We ran B2GP-PLYP-D3(BJ)//ωB97X-D3(BJ) on F⁺ fragment ion production via e⁻ + CHFCl2 → CHCl2 + F⁺ + 2e⁻ in the gas phase (remark: this method's mean absolute error is over its lab check's limit) and found that its Eth (thermochemical, 0 K) is 21.89 eV.
When the S_O–N_O center in monoclinic hafnium oxide (charge -1, on the O site with 3 Hf at 2.04 to 2.14 Å and the O site with 4 Hf at 2.14 to 2.25 Å, atom: S with 5 Hf at 2.37 to 3.18 Å and 8 O at 2.67 to 3.01 Å, part of the defect) is calculated with HSE06 ΔSCF on r2SCAN geometries (remark: such values missed their lab check, which had only other elements), the ΔEB(S 2p) relative to S_O (q = 0) is -0.19 eV.
We ran r2SCAN+rVV10 on a 6-atom Cu cluster on bare RuAl(110) (lowest form found, unreacted with the surface) (remark: this method missed its lab check; the program warned about an electronic state; the slab's magnetism may be an artefact) and found that its energy gain per atom on clustering of isolated adatoms (positive if clustering is favorable) is 0.41 eV, its energy cost of splitting off one atom as an isolated adatom is 0.60 eV, its excess energy per atom relative to the bulk metal is 0.26 eV, its per-atom atomization energy of the supported cluster, to free atoms and the bare surface is 3.88 eV, its energy to split into supported clusters of 4 and 2 atoms is 0.86 eV and its energy to split into supported clusters of 3 and 3 atoms is 1.02 eV.
When the point defect Os_Al in sapphire (alumina) (overall spin moment 1 μB when the defect charge is -2, 0 μB when it is -3) is calculated with HSE06 (remark: one charge is never the lowest (negative U); the carrier changes its orbital on the way; one vibration describes it poorly; from an extrapolated curve; such barriers missed their lab check, and real ones can be far lower), the Marcus activation energy for electron capture by the defect in charge state -2 is 0.26 eV and the activation barrier for capture of a hole at charge -3, Marcus model is 1.66 eV.
When carbon diffusion toward the stepped Mo(321) surface from below (carbon at 1.8 atoms/nm², resurfacing from the most favorable site at most 2.15 Å deep to the most favorable surface site) is calculated with BEEF-vdW + harmonic transition-state theory on rescaled rev-vdW-DF2 geometries and vibrations, the decimal logarithm of the rate constant k in reciprocal seconds at 200 °C is 3.1, the decimal logarithm of the rate constant k in reciprocal seconds at 300 °C is 4.9 and the decimal logarithm of the rate constant k in reciprocal seconds at 400 °C is 6.1.
We ran RPBE + dilute-defect thermodynamics on the point defect Al_Ti in TiAl2 (Cmmm, no. 65) (cell chosen so that a < b) (remark: not checked against measurements) and found that its effective defect formation energy E_f,eff from the local Arrhenius slope of concentration at 300 °C, stoichiometric compound is 1.07 eV, its E_f^eff (300 °C, 0.2 at.% excess Al) is 0.00 eV and its E_f^eff (300 °C, 0.2 at.% excess Ti) is 2.14 eV.
We ran r²SCAN on an O atom (bonded to 1 In and 2 Ga; 2.37 Å from the defect) at an O vacancy holding two H (charge 0; as two H on metals; the missing O was bonded to 3 Ga; nearest metals Ga at 2.0 Å, Ga at 2.0 Å, Ga at 2.5 Å, Ga at 3.2 Å and Ga at 3.6 Å) in amorphous indium-gallium oxide (1:5 In:Ga) (remark: such values missed their lab check; a learned potential made the glass; the sign means little, as η is near 1) and found that its ¹⁷O C_Q is -4.88 MHz and its EFG asymmetry parameter η is 0.91.
We ran r2SCAN+rVV10 on Ca and Zr co-doped wurtzite AlN (8.33% and 8.33% of cation sites, respectively) (fully relaxed Al40Ca4Zr4N48 supercell, one special quasi-random structure) (remark: this method missed its lab check) and found that its high-frequency dielectric constant perpendicular to the c axis is 4.68 and its high-frequency relative permittivity ε∞ along c is 4.90.
When the H_i–V_Zr center in zircon (ZrSiO4) (global-minimum configuration found for each charge state) is calculated with HSE06 (remark: not checked against measurements), the Ω_rel for q = -1 with EF at the valence-band maximum is 5.3 Å^3, the defect relaxation volume in charge state -1 at EF = E_CBM is 0.9 Å^3, the formation energy shift per percent of tensile biaxial (001) strain, q = -1, at EF = EV is -36 meV/%, the strain derivative of the defect formation energy for uniaxial stress along [100] (tensile strain positive), charge state -1, EF at the VBM, minimum over defect orientations is -76 meV/% and the maximum strain derivative of the defect formation energy over orientations, uniaxial tension along [100], charge state -1, Fermi level at the VBM is 41 meV/%.
We ran r2SCAN-D4//ωB97X-D3(BJ) on the gas-phase dissociative ionization e⁻ + ZnH(SMe) → Zn(SMe) + H⁺ + 2 e⁻ (remark: not checked against measurements) and found that its Eth (thermochemical, 0 K) is 16.85 eV.
When gas-phase silyl group transfer between SnCl2 and SiH4 producing Sn(SiH3)Cl and HCl is calculated with transition-state theory with Eckart tunneling on ωB97M-V//ωB97X-D3(BJ) (remark: not checked against measurements), the decadic logarithm of the reaction rate constant in cm³ per molecule per second at 100 °C in the high-pressure limit is -33.1, the decadic logarithm of the reaction rate constant in cm³ per molecule per second at 200 °C in the high-pressure limit is -28.7, the decadic logarithm of the reaction rate constant in cm³ per molecule per second at 300 °C in the high-pressure limit is -25.8 and the decadic logarithm of the reaction rate constant in cm³ per molecule per second at 400 °C in the high-pressure limit is -23.8.
We ran HSE06 on La on Mo's site in 3R-MoS2 (R3m) (remark: the carriers may be the host's own; may be too deep; less sure for a partly filled d or f shell; a lower state may be missing; not checked against measurements) and found that its (0/1−) charge transition level above the VBM is 0.12 eV, its (0/1−) charge transition level below the CBM is 1.22 eV, its (1−/2−) charge transition level above the VBM is 0.60 eV and its (1−/2−) charge transition level below the CBM is 0.74 eV.
When Pca2₁ Hf0.5Zr0.5O2 with 6.25% Al on cation sites, compensated by vacancies on 1.56% of O sites ((001) film, 0% biaxial strain, one Hf15Zr15Al2O63 SQS, lowest-barrier unconstrained switching path found, 32 f.u.) is calculated with HSE06 on r2SCAN+rVV10 geometries (remark: the saddle is unconfirmed), the computed bandgap energy (at the transition state) is 5.20 eV.
When a gain peak (mostly the C-H stretch of CH2 bonded to C and N; the higher in wavenumber of 2 such) in the infrared difference spectrum (after less before, reacting groups only, field normal to the surface, 20 cm-1 line width) of the step Si-H* + Hf(NEtMe)4 → Si-Hf(NEtMe)3* + HNEtMe on H/Si(111) at 1 ML coverage (one H atop each surface Si) (computational cell 1.2 nm² in area) is calculated with r2SCAN+rVV10 (remark: not checked against measurements; this method's intensities are noisy on Si and Ge, and weak ones by twofold or more; the product may have lower forms), the increase in infrared intensity per cell (equivalent single line of the same height) is 3.7 km/mol.
When the reaction AsH3(g) → AsH2* + H* (dissociative adsorption) at the two atoms of one dimer (bare Si and bare Si) on clean Si(001)-2×1, with one Ga atom in the nearest like top site that isn't bonded to the site (2.36 nm² cell) is calculated with RPBE//r2SCAN+rVV10 (remark: r2SCAN+rVV10 missed its lab check on barriers), the transition-state energy relative to the adsorbed state is 0.50 eV, the apparent activation energy (TS relative to the separated reactants) is 0.17 eV and the reverse activation energy is 2.06 eV.
When gaseous CH2=CMeCOOMe⁺ (doublet, cation of: methyl methacrylate) is calculated with ωB97X-D3(BJ), the least positive Hirshfeld (stockholder) charge carried by any one CH3 group is 0.22 e, the maximum Hirshfeld group charge q_max(CH3) is 0.28 e, the minimum Hirshfeld charge on a single O atom is -0.12 e, the max. Hirshfeld charge on one O atom is -0.07 e, the min. Hirshfeld charge, single C atom (no C–H bond) is 0.11 e and the most positive charge from Hirshfeld population analysis among carbon atoms carrying no hydrogen is 0.25 e.
We ran r²SCAN on the 24 In atoms in amorphous InGaZnO4 (cooled at 3 K/ps) (defect-free, quenched sample 5) (remark: not checked against measurements; a learned potential made the glass) and found that its atom-to-atom spread (1σ) of the initial-state In 1s shift is 0.31 eV, its most negative In 1s core-level binding-energy shift from the average (initial-state approximation) is -0.67 eV and its maximum initial-state In 1s binding-energy shift relative to the mean over these atoms is 0.79 eV.
We ran harmonic transition-state theory on optB88-vdW//rev-vdW-DF2 on the decomposition SiH2Cl* → SiH2* + Cl* over MnP-structured RhSi (011), Si termination, axes b < a < c (remark: the same calculation in rev-vdW-DF2 missed its lab check on barriers) and found that its log10 k_fwd (s⁻¹) at 200 °C is 12.1, its log10 k_fwd (s⁻¹) at 300 °C is 12.3, its log10 k_fwd (s⁻¹) at 400 °C is 12.4 and its log10 of the reverse rate coefficient in s⁻¹ per surface site at 300 °C, for unit coverages of the reacting species is 9.9.
We ran PBE0-D3(BJ) on the gas-phase reaction GeH3Cl → GeH2Cl + H and found that its BDE at 298 K is 333.5 kJ/mol and its ΔS_rxn at 298 K and 1 bar is 126 J/(mol K).
We ran ωB97M-V//ωB97X-D3(BJ) on the gas-phase dissociation P(OEt)3⁺ → P(OEt)2⁺ + OEt (remark: not checked against measurements; a structure keeps a stray imaginary mode) and found that its ΔE of dissociation at 0 K is 2.18 eV.
When InRuSc2 (P4/mmm, no. 123) is calculated with r2SCAN with spin–orbit coupling + Boltzmann transport (remark: the same calculation in r2SCAN missed its lab check), the a-axis phonon-limited resistivity at 295 K is 18.9 μΩ-cm, the c-axis phonon-limited resistivity at 295 K is 8.97 μΩ-cm and the phonon-limited electrical resistivity at 295 K, averaged over directions is 13.8 μΩ-cm.
When adsorbed AlH2(CH3) on the Al-terminated γ-TiAl(110) surface is calculated with rev-vdW-DF2, the maximum Al–H bond distance in the adsorbate is 1.93 Å.
When a C atom (bonded to 3 H and Si; one of 2 alike) of intact adsorbed SiMe2(NMe2)2 on bare C54-TiSi2(001) (coverage 0.64 per nm²) is calculated with r2SCAN ΔSCF on r2SCAN+rVV10 geometries (remark: not checked against measurements; the thin slab distorts; the surface is metastable, as it has a lower form), the initial-state part of the C 1s shift (relative to C bonded to 3 H and Si in gaseous SiMe2(NMe2)2, after adding the adsorbate-free surface's work function) is 1.08 eV.
We ran r2SCAN+rVV10 on the band of the N-H stretch of hydrogen-bonded NH bonded to two Si (the lower in wavenumber of 2 such; one mode per cell) at the reacting site after the step N-H* + SiH2I2 → N-SiH2I* + HI on β-Si3N4(0001) (NH2: 6.0 nm⁻², NH: 6.0 nm⁻²) (computational cell 1.5 nm² in area) (remark: the product may have lower forms) and found that its d_avg of the bonds involved in the stretching mode is 1.029 Å, its Cartesian interatomic force constant along the bond is 34.6 eV/Å² and its d(H···N) is 1.89 Å.
When the splitting of surface-bound PH into adsorbed hydrogen and phosphorus atoms on Si-terminated NiSi2(111) is calculated with rev-vdW-DF2 (remark: this method missed its lab check), the activation energy (Ea) relative to the adsorbed reactant state is 0.16 eV.
When C_i at the I1 fault lying in the (0001) plane in ruthenium (Ru) (P63/mmc, no. 194) is calculated with r²SCAN, the carbon Bader net charge at the most energetically favourable site within the fault is -0.90 e, the distance between carbon and its closest atom at the energetically most favorable site in the fault is 1.976 Å, the Bader charge of C far from the fault is -0.90 e, the distance between C and its closest neighboring atom, far from the fault is 1.998 Å and the V_rel (far from the fault) is 8.0 Å^3.
When C on O's site next to Ge on Si's site in α-quartz SiO2 (P3221) (charge 0, spin 1, about C1 symmetry, nucleus: O with 1 Si at 1.60 Å and 1 Ge at 1.74 Å, 2.93 Å from the atom with the most spin) is calculated with r2SCAN on HSE06 geometries (remark: in a test radical the isotropic part was over 25% off the all-electron value), the isotropic part of the ¹⁷O hyperfine tensor is -5.20 MHz and the oxygen-17 anisotropic hyperfine constant b, defined by A∥ = a + 2b is -1.47 MHz.
We ran rev-vdW-DF2 on gaseous Zr(C16H22Si)Cl2 (C16H22Si has SMILES CC(C)(C)c1c[cH-]c([Si](C)(C)c2ccc[cH-]2)c1) (from the crystal with space group P21/c, 4 formula units per primitive cell, an ordered model of a disordered crystal) and found that its total dipole moment μ_tot is 4.47 D, its d_avg(Zr–Cl) is 2.425 Å and its d_avg(Zr–C) is 2.540 Å.
When a neutral S atom interacting with a neutral Tl atom in vacuum (most stable electronic state found within the spin-unrestricted approach) is calculated with scalar-relativistic ωB97M-V (remark: unlike r2SCAN's), the Nα − Nβ at R = 0.3 Å is 1 and the Nα − Nβ at R = 0.35 Å is 1.
When a Zn atom (neighbours O at 1.97, 1.97, 1.98 and 2.11 Å; nearest metal Zn at 2.79 Å; 2.51 Å from the defect) at an O vacancy (charge +2; the missing O was bonded to 1 In and 3 Zn; nearest metals Zn at 1.8 Å, Zn at 2.4 Å, Zn at 2.5 Å, Zn at 2.9 Å and In at 3.2 Å) in amorphous In-Ga-Zn oxide (In:Ga:Zn = 5:1:6) is calculated with r2SCAN ΔSCF (remark: not checked against measurements; a learned potential made the glass; without the cell's charged background, about 0.2 eV higher per unit of positive charge), the zinc 2p core-level binding energy minus its mean value in the film without defects is 0.05 eV.
When w-Zn0.67Mg0.33O with 2.08% Ge and 2.08% compensating vacancies on the cation sublattice (fully relaxed Zn30Mg16GeO48 supercell, one special quasi-random structure) is calculated with PBEsol (remark: not checked against measurements), the lattice parameter a is 3.251 Å and the c-axis lattice parameter is 5.173 Å.
When the gas-phase electron-impact reaction e + Ag(O2CH) → Ag + O2CH⁺ + 2e with rearrangement of the cation is calculated with r2SCAN-D4//ωB97X-D3(BJ) (remark: not checked against measurements), the Eth (thermochemical, 0 K) is 10.66 eV.